{"compound": "diamond cubic Si", "space_group": "Fd-3m", "system": "Au on Si's site next to N on Si's site, charge -1, spin 1/2, about Cs symmetry, nucleus: Si with 3 Si at 2.31 to 2.35 Å and 1 Au at 2.38 Å, 2.38 Å from the atom with the most spin, mean of 2 alike", "method": "DD-PBE0 on HSE06 geometries", "net spin on the atom (in its Voronoi cell) [electrons]": 0.171}